DFT results

At the r2SCAN meta-GGA level, dilute-limit Mn incorporation in RhY3 in Pnma, no. 62 (remark: it replaces Rh; with a chemical potential of -2.08 eV for the replaced atom) shows an E_sol relative to the pure solute element of 0.32 eV. According to r²SCAN+rVV10, the (10-4) face of GeKNdS4 in P21, no. 4 (terminated by K (out of K2Nd2Ge2), with S, a half-occupied layer of K2Nd2Ge2, 3 S, S, 3 S, KNd2Ge2 (out of K2Nd2Ge2) and 3 S beneath, from the bulk band edges) (remark: 4f levels left out) has a VBM depth below vacuum of 4.29 eV. According to r²SCAN+rVV10 with HSE06 band edges, a substitutional lanthanum impurity at the bismuth site in α-Bi2O5Se (on the 8d position, fractional coordinates 0.11, 0.09, 0.47) (remark: Its formation energy is below zero at every Fermi level, so either the crystal takes up this defect in bulk, or a competing phase that would limit it isn't listed) has a number of unpaired electrons in the +3 charge state of 1, a number of unpaired electrons in the +2 charge state of 0.00 and a number of unpaired electrons in the 0 charge state of 0.00. At the r²SCAN with HSE06 band edges level, Sb on Sn's site in Cu2BeSnSe4 in I-4 shows a charge-state transition level (+/0) referenced to the VBM of 0.64 eV, a donor ionization energy (+/0) of 0.56 eV, an acceptor ionization energy (0/-) of 1.11 eV and a charge-state transition level (0/-) under the CBM of 0.09 eV. At the r²SCAN+rVV10 level, a neutral vacant sulfur site in BiS2 in C2/m, no. 12 (under S-rich conditions, 4i site with fractional coordinates 0.42, 0, 0.47) shows a formation energy before geometry optimization of 1.37 eV and a change in total magnetization of 0.0 μB. At the HSE06 hybrid DFT level, the (2-21) face of Ca4HfN4 in P-1, no. 2 (Ca4HfN4-terminated, with Ca4HfN4 beneath, from the bulk band edges) shows a CBM depth below vacuum of 0.94 eV. According to HSE06 hybrid DFT, the (11-20) face of AsKZn in P63/mmc, no. 194 (AsKZn-terminated, with AsKZn beneath, from the bulk band edges) has a VBM depth below vacuum of 3.98 eV. According to r2SCAN meta-GGA, a neutral vacant strontium site in Mg2PtSr in Cmcm, no. 63 (Sr-rich chemical potentials) has a formation energy before geometry optimization of 2.51 eV and a change in total magnetization of 0.0 μB. At the r²SCAN with HSE06 band edges level, Ge on Zn's site in Zn2GeSiN4 in P21 (site 2a at 0.41 0.5 0.88) shows a number of unpaired electrons in the +2 charge state of 0.00, a number of unpaired electrons in the +1 charge state of 1 and a number of unpaired electrons in the 0 charge state of 0.00. According to r²SCAN with HSE06 band edges, a substitutional nitrogen impurity at the sulfur site in CaGa3LaS7 in P21, no. 4 (Wyckoff position 2a (0.3, 0.62, 0.73)) (remark: further charges may be stable) has an acceptor ionization energy (0/-) of 0.61 eV and a charge-state transition level (0/-) under the CBM of 2.73 eV. At the HSE06 hybrid DFT level, Y on Zr's site next to Y on Zr's site in monoclinic ZrO2 in P21/c (remark: shallow levels aren't counted) shows a lowest stable net charge of -2 e. According to r²SCAN with HSE06 band edges, interstitial silicon in O25P6Si5 in R-3, no. 148 has a number of unpaired electrons in the +4 charge state of 0.00, a number of unpaired electrons in the +2 charge state of 0.00, a number of unpaired electrons in the 0 charge state of 0.00, a number of unpaired electrons in the -1 charge state of 1 and a number of unpaired electrons in the -2 charge state of 0.00.